| Compound | Space group | Case | experiment | Method | Remark | Result |
|---|---|---|---|---|---|---|
| strontium rhodium cobalt silicide (SrRhCoSi₂) | #119 | Sn_Si defect, 1/10 substitution | - | rVV10 | - | density of electronic states g(E) within roughly 0.4 eV on either side of the Fermi level 0.465 states/eV per atom |
| intermetallic InBi(010) | #59 | 8.5 Å slab | - | GGA-PBEsol | - | nearest-neighbor distance averaged over all atoms 3.114 Å; vertical distance between the film's topmost and bottommost nuclei 5.907 Å; minimum interatomic distance 3.110 Å |
| intermetallic TiZnIn₂ | #123 | - | - | PET-OMat-S (machine-learned potential) | - | E_form -0.11 eV per atom |
| NiAg2Cu5 | Pmmm | Zn substituting for Cu (next to 2 Ag and 10 Cu), 1 in 20 | - | r2SCAN+rVV10 | - | substitution energy E_sub -0.38 eV |
| thallium bismuth selenide (Tl₅BiSe₄) | #12 | (010)-oriented surface, 4.3 Å slab | - | r²SCAN | doubtful: it includes the strain energy of another functional's geometry | γ_surf 0.18 J/m^2 |
| LuSBr | #59 | Se_S defect, 1/8 substitution | - | r2SCAN+D3(BJ) | - | substitution energy E_sub 0.61 eV |
| molybdenum sulfide (Mo₃S₄) | #148 | - | band gap = 0 eV (Mo6PbS8 type, a metal, no gap) | GFN1-xTB (tight binding) | - | computed widest DOS gap near the Fermi level E_F 0.451 eV; computed HOMO-LUMO gap 0.000 eV |
| intermetallic PdNiSn₄(010) | #14 | 7.0 Å slab | - | r2SCAN+rVV10 | doubtful: the cells may differ in a second way, such as a distortion that only some of them made, so their differences needn't come from the stated change | density of electronic states g(E) within roughly 0.2 eV on either side of the Fermi level 0.280 states/eV per atom |
| intermetallic Co₂CuPtNi₃ | #2 | - | - | EAM (force field) | - | compression modulus 186 GPa |
| zirconium tantalum carbide (ZrTa₂C) | #65 | (100)-oriented surface, 7.2 Å slab | - | LDA | - | density of electronic states g(E) within roughly 0.2 eV on either side of the Fermi level 1.008 states/eV per atom |
| intermetallic Zr₅TaIr₂ | #115 | - | - | r²SCAN | - | ρ_calc 11.03 g/cm³; nearest-neighbor distance averaged over all atoms 2.729 Å; lattice constant a 5.373 Å; c 5.327 Å; average distance between Zr and its 14 nearest neighbours 3.115 Å; average distance between Ta and its 14 nearest neighbours 3.105 Å |
| intermetallic Rh₅Cu(110) | #123 | 7.6 Å slab | - | r2SCAN+SOC | - | density of electronic states g(E) within roughly 0.2 eV on either side of the Fermi level 1.694 states/eV per atom |
| Zn₂Cd₃MgTe₅S | #8 | - | - | PET-OMat-S (machine-learned potential) | - | compression modulus 38 GPa |
| TaMo4CN4 | P3m1 | neutral Ta-on-Mo antisite (site 1 of 4), 40-atom cell | - | GGA-PBEsol | - | density of electronic states g(E) within roughly 0.4 eV on either side of the Fermi level 0.374 states/eV per atom |
| BiSb₅Se₆Te₃ | #8 | - | - | MACE-MPA-0+D3(BJ) (machine-learned potential) | - | compression modulus 38 GPa |
| vanadium niobium tungsten oxide (VNbW₂O₁₀) | #99 | Wᵢ⁰ defect, 28-atom host supercell | - | optPBE-vdW | - | cell spin magnetic moment 2.001 μB; largest local magnetic moment (spin contribution) 0.832 μB |